First-principles data

amorphous Si3N4 surface with 4.3 NH2 and 4.3 NH groups per nm², surface Si atom (bonded to H and 3 N; 2.2 Å below the adsorbate-free surface's top heavy atom) beside reacted SiHMe3 (split into C3H9Si (on N) and H (on Si)), coverage 0.86 per nm² by PBEsol ΔSCF on r²SCAN+rVV10 geometries (remark: its lab check passed, but had no case like this; one small patch, and a learned potential made the glass; the surface is metastable, as it has a lower form; other products may be lower) -> silicon 2p3/2 ionisation energy referred to the adsorbate-free surface's vacuum level after calibration against a single measured line 104.60 eV, Si 2p3/2 core-level shift with respect to the substrate line -0.51 eV
amorphous SiO2 with 4.1 OH per nm², Si atom (in Cl2Si; bonded to 2 Cl, and to 2 O of the surface) of the adsorbed product of the step O-H* + O-SiCl3* → (O)2SiCl2* + HCl (earlier: SiCl4 binds at O-H and loses Cl as HCl), coverage 0.69 per nm² by PBEsol ΔSCF on r²SCAN+rVV10 geometries (remark: its lab check passed, but had no case like this; one small patch, and a learned potential made the glass; the surface is metastable, as it has a lower form; the product may have lower forms) -> silicon 2p3/2 ionisation energy referred to the adsorbate-free surface's vacuum level after calibration against a single measured line 109.27 eV, Si 2p3/2 core-level shift with respect to the substrate line 0.68 eV
bare (001) surface of C54-TiSi2, surface Si atom (bonded to 4 Ti and 2 Si, and to Si of the adsorbate; level with the adsorbate-free surface's top heavy atom) beside reacted Si2H6 (split into 2 × SiH3 (on Si and Ti)), coverage 0.64 per nm² by PBEsol ΔSCF on r²SCAN+rVV10 geometries (remark: its lab check passed, but had no case like this; the thin slab distorts; the surface is metastable, as it has a lower form; other products may be lower) -> Si 2p3/2 BE (vs. E_F, one-point calibration to experiment) 99.39 eV, Si 2p3/2 core-level shift with respect to the substrate line 0.23 eV
Ru(0001)-(2×2) with 0.25 ML of O in hcp sites, Si atom (in C6H18N3Si; bonded to 3 N, and to O of the surface) of reacted SiH(NMe2)3 (split into C6H18N3Si (on O) and H (on Ru)), coverage 0.99 per nm² by RPBE ΔSCF on r²SCAN+rVV10 geometries (remark: its lab check passed, but had no case like this; other products may be lower) -> Si 2p3/2 BE (vs. E_F, one-point calibration to experiment) 101.68 eV
bare NiSi(010), in the setting Pnma, whose b is the shortest axis, surface Si atom (bonded to 4 Ni and Si, and to Zn of the adsorbate; 0.2 Å above the adsorbate-free surface's top heavy atom; one of 2 alike) beside reacted ZnMe2 (split into CH3Zn (on Ni and Si) and CH3 (on Si)), coverage 0.89 per nm² by RPBE ΔSCF on r²SCAN+rVV10 geometries (remark: its lab check passed, but had no case like this; the thin slab distorts; the surface is metastable, as it has a lower form; other products may be lower) -> Si 2p3/2 BE (vs. E_F, one-point calibration to experiment) 98.99 eV, Si 2p3/2 core-level shift with respect to the substrate line -0.69 eV
bare Si(100), with buckled dimers (p(2×2)), Si atom (bonded to O and 3 C) of intact adsorbed SiMe3(OMe), coverage 0.85 per nm² by HSE06 ΔSCF on r²SCAN+rVV10 geometries (remark: its lab check passed, but had no case like this; at best metastable, as a reacted form is lower) -> silicon 2p3/2 ionisation energy referred to the adsorbate-free surface's vacuum level after calibration against a single measured line 107.09 eV, Si 2p3/2 core-level shift with respect to the substrate line 2.80 eV
CoSi2(111) (bare, Si-Co-Si termination), surface Si atom (bonded to 3 Co and Si, and to N of the adsorbate; 0.1 Å above the adsorbate-free surface's top heavy atom) beside reacted SiH2(NHtBu)2 (split into C8H21N2Si (on Co and Si) and H (on Co and Si)), coverage 0.91 per nm² by PBEsol ΔSCF on r²SCAN+rVV10 geometries (remark: its lab check passed, but had no case like this; other products may be lower) -> Si 2p3/2 BE (vs. E_F, one-point calibration to experiment) 99.70 eV, Si 2p3/2 core-level shift with respect to the substrate line 0.13 eV
bare Mo(110), Si atom (bonded to O and 3 C) of intact adsorbed SiMe3(OMe), coverage 0.89 per nm² by RPBE ΔSCF on r²SCAN+rVV10 geometries (remark: its lab check passed, but had no case like this; the hole is probably overscreened in this small cell) -> Si 2p3/2 BE (vs. E_F, one-point calibration to experiment) 101.70 eV